Computed values

Task: estimate the r2SCAN+U result for NiFe4Ti3O12 [P1].
Answer: E_form -2.31 eV/atom

Q: What does r2SCAN+U give for K2MnF5 (potassium pentafluoromanganate(III)) [P4/mmm]?
A: The magnetic moment is 0.00 μB/atom.

Q: What does r2SCAN+U+rVV10 fit to orders, mean field give for FeF2 (iron(II) fluoride) [C2/m] (transition: Curie)?
A: The mean-field TC from exchange constants fitted to the energies of magnetic configurations is 92 K.

Q: What does r2SCAN+rVV10 give for Cd3SnAs2Te2 [Pmc21]?
A: The cell volume per atom is 31.6 Å3/atom.

Task: estimate the r2SCAN+U result for Cu2CoO4 [R3m].
Answer: E_form -0.89 eV/atom

Q: What does DFT (PBE) give for ferroelectric lithium tantalate?
A: The modulus of rigidity (G) is 82 GPa and the elastic modulus is 200 GPa.
Experiment gives it a shear modulus of 92.02 GPa (trigonal, 298 K, Hill average of measured adiabatic single-crystal elastic constants) and a Young's modulus of 200 GPa (approximate value).

Q: What does r2SCAN+U give for NaFeO2 (sodium ferrite) [Fd-3m]?
A: The theoretical smallest valence-to-conduction band separation at the same k-point is 1.93 eV.

Task: estimate the r2SCAN+rVV10 result for AgPbSF [Cmme].
Answer: cell volume per atom 19.4 Å3/atom

Task: estimate the the RPA on formation and cohesion (on PBEsol's orbitals) result for NaCl-type tin telluride.
Answer: atomisation energy per atom within the random phase approximation (RPA) 2.91 eV/atom
In experiments on it, the cohesive energy is 568 kJ/mol (heats of formation).

Task: estimate the DFT (PBE) result for Mn7O12 [C2/m].
Answer: E_form -1.66 eV/atom

Q: What does r2SCAN+D4 give for CONS [C2/c]?
A: The theoretical energy band gap is 3.62 eV.

Q: What does HSE06 hybrid DFT give for KAlTe2 [C2/c]?
A: The cell volume per atom is 36.3 Å3/atom.

Q: What does r2SCAN meta-GGA give for MnFe6As [I4/mmm]?
A: The largest local moment is 2.99 μB, the saturation magnetic polarisation Js is 2.21 T, the absolute DOS spin polarization at EF is 4 % and the energy change from FM to the most stable non-FM ordering is 27.9 meV per magnetic atom.

Q: What does HSE06 hybrid DFT give for BaSrHgSn [F-43m]?
A: The theoretical smallest valence-to-conduction band separation at the same k-point is 0.70 eV.

Task: estimate the r2SCAN meta-GGA result for Ba5CaSi2O10 [C2].
Answer: E_form -3.13 eV/atom

Task: estimate the r2SCANh result for Sr2InNbO6 [Fm-3m].
Answer: theoretical energy band gap 5.07 eV

Q: What does r2SCAN meta-GGA give for CsMn4N3 [P4/mmm]?
A: The magnetic moment is 0.00 μB/atom.

Task: estimate the r2SCAN meta-GGA result for SrBeGe [P-6m2].
Answer: magnetic moment 0.00 μB/atom

Task: estimate the r2SCAN meta-GGA result for RbFe4Ni3As2 [R-3m].
Answer: E_form -0.20 eV/atom

Q: What does DFT (PBE) give for Nb3Ni [Pm-3n]?
A: The magnetic moment is 0.00 μB/atom.

Q: What does r2SCAN meta-GGA give for CdGe2O5 [C2/c]?
A: The E_form is -1.70 eV/atom.

Q: What does HSE06 hybrid DFT give for MgI2 (magnesium iodide) [Fd-3m]?
A: The theoretical energy band gap is 4.22 eV.

Task: estimate the DD-RSH-CAM result for BeCl2 [I-43m].
Answer: offset of the lowest direct gap above the band gap calculated with DD-RSH-CAM 0.03 eV

Task: estimate the r2SCAN meta-GGA result for K3Pb4O6 [R3].
Answer: cell volume per atom 23.5 Å3/atom